First-principles data

C14H26CdN2O12 (P-1, no. 2) by r²SCAN+rVV10 => shear elastic modulus 7.6 GPa, Young's modulus E 20.1 GPa, Poisson ratio 0.32, volumetric mass density 1.79 g/cm³, bulk modulus 14.4 GPa, A^U 11
La6BiAs5 (C2/m, no. 12) by r²SCAN+rVV10 => shear elastic modulus 41.4 GPa, Young's modulus E 103 GPa, Poisson ratio 0.25, volumetric mass density 6.42 g/cm³, bulk modulus 67.6 GPa, A^U 0.88
Ca5SnSe6 (C2/m, no. 12) by r²SCAN+rVV10 => shear elastic modulus 34.3 GPa, Young's modulus E 84.9 GPa, Poisson ratio 0.24, volumetric mass density 4.20 g/cm³, bulk modulus 54.0 GPa, A^U 0.68
Pt5CuAg2 (I4/mmm) by DFT-r2SCAN => shear elastic modulus 56.8 GPa, Young's modulus E 156 GPa, Poisson ratio 0.37, volumetric mass density 17 g/cm³, bulk modulus 198 GPa, A^U 0.63
SrLaIn4 (Imm2) by DFT-r2SCAN => shear elastic modulus 23.8 GPa, Young's modulus E 61.3 GPa, Poisson ratio 0.29, volumetric mass density 6.52 g/cm³, bulk modulus 47.6 GPa, A^U 0.75
Sr3InP3 (Cmce) by r²SCAN+rVV10 => shear elastic modulus 21.3 GPa, Young's modulus E 56.0 GPa, Poisson ratio 0.31, volumetric mass density 3.95 g/cm³, bulk modulus 49.4 GPa, A^U 0.87; vs measured: Sr3InP3 (orthorhombic, Pnma): density 4.06 g/cm³ (X-ray density)
Na4ReN3 (Cc, no. 9) by DFT-r2SCAN => shear elastic modulus 18.9 GPa, Young's modulus E 49.7 GPa, Poisson ratio 0.32, volumetric mass density 4.07 g/cm³, bulk modulus 44.5 GPa, A^U 0.59
AuSb (Fm-3m, no. 225) by DFT-r2SCAN => shear elastic modulus 23.6 GPa, Young's modulus E 65.2 GPa, Poisson ratio 0.38, volumetric mass density 11.4 g/cm³, bulk modulus 93.8 GPa, A^U 6.9
Zr6MoZn5 (Cmmm) by DFT-r2SCAN => shear elastic modulus 45.1 GPa, Young's modulus E 120 GPa, Poisson ratio 0.33, volumetric mass density 7.27 g/cm³, bulk modulus 119 GPa, A^U 1.1
La3Al2Sn4 (C2/m, no. 12) by DFT-r2SCAN => shear elastic modulus 20.3 GPa, Young's modulus E 54.6 GPa, Poisson ratio 0.34, volumetric mass density 6.31 g/cm³, bulk modulus 56.7 GPa, A^U 3.4
C3H6Cl4CuN2O (P21/c, no. 14) by r²SCAN+rVV10 => shear elastic modulus 6.7 GPa, Young's modulus E 17.8 GPa, Poisson ratio 0.34, volumetric mass density 2.22 g/cm³, bulk modulus 17.7 GPa, A^U 2.2
SrLaGa (Cmcm) by DFT-r2SCAN => shear elastic modulus 15.9 GPa, Young's modulus E 38.8 GPa, Poisson ratio 0.22, volumetric mass density 4.41 g/cm³, bulk modulus 22.7 GPa, A^U 0.52
Co3PdSb8 (P2/m, no. 10) by DFT-r2SCAN => shear elastic modulus 51.9 GPa, Young's modulus E 133 GPa, Poisson ratio 0.28, volumetric mass density 8.27 g/cm³, bulk modulus 99.9 GPa, A^U 3.5
CaCoIrGe2 (I-4m2) by DFT-r2SCAN => shear elastic modulus 68.1 GPa, Young's modulus E 169 GPa, Poisson ratio 0.24, volumetric mass density 8.50 g/cm³, bulk modulus 107 GPa, A^U 0.07
ScPtAg (Cmcm) by DFT-r2SCAN => shear elastic modulus 37.2 GPa, Young's modulus E 101 GPa, Poisson ratio 0.36, volumetric mass density 11 g/cm³, bulk modulus 119 GPa, A^U 2.7
ScMgZnGa (F-43m, no. 216) by DFT-r2SCAN => shear elastic modulus 46.7 GPa, Young's modulus E 115 GPa, Poisson ratio 0.23, volumetric mass density 4.76 g/cm³, bulk modulus 72.2 GPa, A^U 0.70
ZrNiAl (P-62m) by DFT-r2SCAN => shear elastic modulus 77.8 GPa, Young's modulus E 199 GPa, Poisson ratio 0.28, volumetric mass density 6.18 g/cm³, bulk modulus 148 GPa, A^U 0.82
Sc2RuAu (P4/mmm, no. 123) by DFT-r2SCAN => shear elastic modulus 49.3 GPa, Young's modulus E 131 GPa, Poisson ratio 0.33, volumetric mass density 9.06 g/cm³, bulk modulus 131 GPa, A^U 0.33
LiSrBO3 (P21/c, no. 14) by DFT-r2SCAN => shear elastic modulus 33.7 GPa, Young's modulus E 87.2 GPa, Poisson ratio 0.29, volumetric mass density 3.63 g/cm³, bulk modulus 56.9 GPa, A^U 3.1
Er7FeI12 (R-3, no. 148) by r²SCAN+rVV10 => shear elastic modulus 15.2 GPa, Young's modulus E 37.5 GPa, Poisson ratio 0.23, volumetric mass density 6.47 g/cm³, bulk modulus 23.1 GPa, A^U 0.10
BP (R-3m) by DFT-r2SCAN => shear elastic modulus 169 GPa, Young's modulus E 380 GPa, Poisson ratio 0.12, volumetric mass density 2.96 g/cm³, bulk modulus 167 GPa, A^U 0.12; vs measured: BP (F-43m): shear modulus 136 GPa, Young's modulus 324 GPa, Poisson's ratio 0.19, density 2.971 g/cm³, bulk modulus 172 GPa
La2Ru2Al (C2/c) by DFT-r2SCAN => shear elastic modulus 29.8 GPa, Young's modulus E 79.9 GPa, Poisson ratio 0.34, volumetric mass density 7.56 g/cm³, bulk modulus 77.1 GPa, A^U 0.77
Sc5Si2Te2 (Cmce) by DFT-r2SCAN => shear elastic modulus 47.9 GPa, Young's modulus E 119 GPa, Poisson ratio 0.24, volumetric mass density 4.61 g/cm³, bulk modulus 75.8 GPa, A^U 0.18
Y3Pd2Ga4 (C2/m) by DFT-r2SCAN => shear elastic modulus 49.0 GPa, Young's modulus E 125 GPa, Poisson ratio 0.27, volumetric mass density 6.98 g/cm³, bulk modulus 89.0 GPa, A^U 0.17
ZrCuAuIn (F-43m, no. 216) by DFT-r2SCAN => shear elastic modulus 34.4 GPa, Young's modulus E 95.1 GPa, Poisson ratio 0.38, volumetric mass density 10.8 g/cm³, bulk modulus 135 GPa, A^U 3.3
RhZnSn (P4/nmm, no. 129) by DFT-r2SCAN => shear elastic modulus 37.0 GPa, Young's modulus E 102 GPa, Poisson ratio 0.37, volumetric mass density 9.46 g/cm³, bulk modulus 135 GPa, A^U 8.1
Nd3AgSiSe7 (P63, no. 173) by r²SCAN+rVV10 => shear elastic modulus 32.4 GPa, Young's modulus E 83.1 GPa, Poisson ratio 0.28, volumetric mass density 6.28 g/cm³, bulk modulus 63.4 GPa, A^U 0.02
EuCuSeF (P4/nmm) by DFT-r2SCAN => shear elastic modulus 28.7 GPa, Young's modulus E 75.6 GPa, Poisson ratio 0.32, volumetric mass density 7.35 g/cm³, bulk modulus 68.4 GPa, A^U 0.37
Sc3Ni2Au (P4/mmm, no. 123) by DFT-r2SCAN => shear elastic modulus 43.4 GPa, Young's modulus E 116 GPa, Poisson ratio 0.33, volumetric mass density 7.38 g/cm³, bulk modulus 116 GPa, A^U 0.02
Rb2Ca2Si3O9 (Pc) by DFT-r2SCAN => shear elastic modulus 30.5 GPa, Young's modulus E 79.1 GPa, Poisson ratio 0.29, volumetric mass density 3.08 g/cm³, bulk modulus 63.7 GPa, A^U 0.26
SnV4O12 (C2, no. 5) by DFT-r2SCAN => shear elastic modulus 23.1 GPa, Young's modulus E 59.2 GPa, Poisson ratio 0.28, volumetric mass density 3.41 g/cm³, bulk modulus 44.2 GPa, A^U 0.99
Ho5Tl3 (I4/mcm, no. 140) by DFT-r2SCAN => shear elastic modulus 36.7 GPa, Young's modulus E 91.9 GPa, Poisson ratio 0.25, volumetric mass density 10.6 g/cm³, bulk modulus 60.0 GPa, A^U 1.1